DFT results

| compound | space group | method | result |
|---|---|---|---|
| Lu6NbO12 | R-3 | PBEsol | density of electronic states g(E) within roughly 0.4 eV on either side of the Fermi level 0.497 states/eV per atom; G$_{H}$ 71.27 GPa; aggregate Young's modulus Y (VRH) 187.6 GPa; elastic constant C$_{11}$ 268.9 GPa; elastic constant C$_{12}$ 139.5 GPa; elastic constant C$_{13}$ 104.5 GPa |
| Sr₂OBrI | C2/m, monoclinic | PBEsol | static ε$_{r}$ 7.0 |
| LaAu$_{2}$Si$_{2}$ | I4/mmm, no. 139 | HSEsol | calculated VBM–CBM gap 0.00 eV |
| MgTlInCl$_{4}$ | Cm, no. 8 | r²SCAN+SOC | E$_{f}$ -1.51 eV atom⁻¹ |